Simulation summary

At the HSE06 level, Cu-site Au in Cu4AgTi [F-43m, no. 216] (1 in 16) shows a substitutional energy of -0.09 eV.

According to DD-r²SCANH, In-site Al in InNa5S4 [P21/m, no. 11] (1 in 4) has a calculated maximum gap around the Fermi energy of 4.387 eV and a calculated energy separation between the highest filled and lowest empty states of 4.387 eV.

According to r2SCAN, C-site B in ZnV4GeC2 [P-6m2, no. 187] (1 in 8) has a unit-cell parameter a of 2.956 Å, a lattice parameter c of 12.55 Å, a mean distance between the dopant and its 6 nearest neighbours of 2.053 Å and a relative change in mean atomic volume of 0.534 %.

According to PET-OMAD-S (machine-learned potential), the CuAg (001) surface [P4/nmm, no. 129] (14.0 Å film) has a surface energy of 1.17 J/m2.

At the OFR2 level, a neutral H interstitial defect in BiAuOS [Cmme, no. 67] (32-atom cell, from the pure elements) (remark: doubtful: it includes the strain energy of another functional's geometry) shows an E_form of 1.24 eV.

At the SCAN+rVV10 level, Co3ReCu2Si3 [Amm2, no. 38] (remark: doubtful: it includes the strain energy of another functional's geometry) shows a ΔH_mix relative to ReCoSi (P-62m) and CuCoSi (P-62m) of 27.63 meV per atom.

At the PBEsol level, Al5CuMn4 [P4/mmm, no. 123] shows a net spin moment of 0.87 μB/atom.

At the OFR2 level, SrPtAl2Si [I4mm] shows an electronic density of states near the Fermi level (within about 0.2 eV) of 0.359 states/eV per atom.

At the HSE06 level, the (010) surface of In4GaP4As [Imm2] (4.1 Å film) shows a calculated minimum vertical band gap of 2.061 eV.

According to r2SCAN, a neutral Sr-on-Ac antisite in SrAc2S2H4 [I4/mmm] (45-atom cell) has a mean outward relaxation of the nearest neighbours around the defect of 0.102 Å and a maximum host-atom displacement of 0.106 Å.

At the LDA level, B-site N (site 2 of 3) in FeHfB4 [Cmmm, no. 65] (1 in 16) shows an electronic density of states near the Fermi level (within about 0.4 eV) of 0.380 states/eV per atom.

At the PBEsol level, B2NP [P-4m2, no. 115] (remark: without LO-TO splitting) shows an ω_max(Γ) of 974 1/cm.

At the HSE06 level, Hg2Cd3S4Se [F222, no. 22] shows a calculated maximum gap around the Fermi energy of 1.003 eV and a calculated energy separation between the highest filled and lowest empty states of 1.003 eV.

At the r²SCAN+SOC level, Se substituting for Te in Cu3TeS3F [R3m] (1 in 4) shows a substitutional energy of 0.27 eV.

According to r2SCAN, Si-site In in β-ZrSi (1 in 12) has a substitutional energy of 1.70 eV.

At the r2SCAN level, GaTaSc [P4/nmm, no. 129] shows a unit-cell parameter a of 3.926 Å and a lattice parameter c of 7.527 Å.

According to r2SCAN, Pb3Sn [I-42d, no. 122] (remark: doubtful: the cell and its end members may not have kept one structure) has an enthalpy of mixing ΔH_mix with respect to pure I41/amd tin and I41/amd lead of 3.083 meV per atom.

At the r²SCAN+D3(BJ) level, Ca2AlNbO6 [P21/c] shows an electron effective mass of 1.46 m_e.

According to r2SCAN, Ca-site La (site 2 of 2) in Ca3As2P [P-62m, no. 189] (1 in 18) has a unit-cell parameter a of 7.772 Å, a lattice parameter c of 5.915 Å, a mean distance between the dopant and its 6 nearest neighbours of 3.009 Å and a relative change in mean atomic volume of 0.762 %.

At the r2SCAN level, the V2Nb4C3 (10-10) surface [P31m, no. 157] (18.2 Å film) shows a surface energy of 3.18 J/m2.

According to PBEsol, GaFe6Mn [P-6m2, no. 187] (remark: doubtful) has a stiffness matrix element C13 of 94.41 GPa, a stiffness matrix element C33 of 407.4 GPa, a stiffness matrix element C44 of 97.49 GPa, a largest local magnetic moment (spin contribution) of 2.516 μB, a νH of 0.256 and a polycrystalline longitudinal sound velocity of 6.085 km/s.

At the LDA level, Cd substituting for In (site 2 of 3) in Ag2In5 [I4/mmm] (1 in 25) (remark: doubtful: it includes the strain energy of another functional's geometry) shows a substitutional energy of 0.01 eV.

At the HSE06 level, the Zr6N2O (001) surface [Pnnm, no. 58] (9.7 Å film) (remark: doubtful: it includes the strain energy of another functional's geometry) shows a surface energy of 2.27 J/m2.

According to HSE06, Cs2TeCl4I2 [I4/mmm, no. 139] has a calculated electronic band gap of 2.48 eV.